Calculated properties

crystal	space group	case	theory	remark	formation energy with Fermi level in mid gap [eV]
kyanite (Al2SiO5)	P-1	O vacancy, site 2i at 0.44 0.72 0.94, in the growth that favours it most	r²SCAN with HSE06 band edges	further charges may be stable	2.09